1. Zn3BeTe4 [I-42m, tetragonal]: r²SCAN+SOC valence-band ΔSO 0.88 eV, hole-band spin splitting 0.00 meV, conduction-band spin splitting 8 meV, coefficient α of the linear-in-k spin splitting in the conduction band 0.25 eV Å
2. Ga27As25N2 [P1, triclinic]: r²SCAN+SOC valence-band ΔSO 0.29 eV, hole-band spin splitting 0.00 meV, spin-splitting parameter α of the valence band 0.28 eV Å, conduction-band spin splitting 0.00 meV, coefficient α of the linear-in-k spin splitting in the conduction band 0.25 eV Å
3. Hf2N2Se [P-3m1, trigonal]: r²SCAN+SOC valence-band ΔSO 0.38 eV, hole-band spin splitting 0.00 meV, spin-splitting parameter α of the valence band 0.00 eV Å, conduction-band spin splitting 0.00 meV, coefficient α of the linear-in-k spin splitting in the conduction band 0.00 eV Å
4. RbLiBeTe2 [I-4m2, tetragonal]: r²SCAN+SOC valence-band ΔSO 0.84 eV, hole-band spin splitting 0.00 meV, conduction-band spin splitting 0.00 meV
5. Cs2NaAlCl6 [Fm-3m, cubic]: r²SCAN+SOC valence-band ΔSO 0.067 eV, hole-band spin splitting 0.00 meV, spin-splitting parameter α of the valence band 0.00 eV Å, conduction-band spin splitting 0.00 meV, coefficient α of the linear-in-k spin splitting in the conduction band 0.00 eV Å
6. RbLu2CuSe3S [Cmcm, orthorhombic]: r²SCAN+SOC valence-band ΔSO 0.10 eV, hole-band spin splitting 0.00 meV, spin-splitting parameter α of the valence band 0.00 eV Å, conduction-band spin splitting 0.00 meV, coefficient α of the linear-in-k spin splitting in the conduction band 0.00 eV Å
7. GaF3 (gallium trifluoride) [Im-3, cubic]: r²SCAN+SOC valence-band ΔSO 0.027 eV, hole-band spin splitting 0.00 meV, spin-splitting parameter α of the valence band 0.00 eV Å, conduction-band spin splitting 0.00 meV, coefficient α of the linear-in-k spin splitting in the conduction band 0.00 eV Å
8. SrLaSbTe [R3m, rhombohedral]: r²SCAN+SOC valence-band ΔSO 0.62 eV, hole-band spin splitting 0.00 meV, conduction-band spin splitting 0.00 meV, coefficient α of the linear-in-k spin splitting in the conduction band 0.24 eV Å
9. Cs2KRhH6 [Fm-3m]: r²SCAN+SOC valence-band ΔSO 0.19 eV, hole-band spin splitting 0.00 meV, spin-splitting parameter α of the valence band 0.00 eV Å, conduction-band spin splitting 0.00 meV, coefficient α of the linear-in-k spin splitting in the conduction band 0.00 eV Å
10. Cu2MgSiTe3S [Cm, monoclinic]: r²SCAN+SOC valence-band ΔSO 0.33 eV, hole-band spin splitting 7 meV, spin-splitting parameter α of the valence band 0.22 eV Å, conduction-band spin splitting 8 meV, coefficient α of the linear-in-k spin splitting in the conduction band 0.25 eV Å
11. CuInGeSe4 [I-4]: r²SCAN+SOC valence-band ΔSO 0.18 eV, hole-band spin splitting 0.00 meV, spin-splitting parameter α of the valence band 0.07 eV Å, conduction-band spin splitting 0.00 meV
12. Na2HfSeS2 [C2/m, monoclinic]: r²SCAN+SOC valence-band ΔSO 0.30 eV, hole-band spin splitting 0.00 meV, spin-splitting parameter α of the valence band 0.00 eV Å, conduction-band spin splitting 0.00 meV, coefficient α of the linear-in-k spin splitting in the conduction band 0.00 eV Å
13. ZrRhAs [F-43m, cubic]: r²SCAN+SOC valence-band ΔSO 0.16 eV, hole-band spin splitting 0.00 meV, conduction-band spin splitting 0.00 meV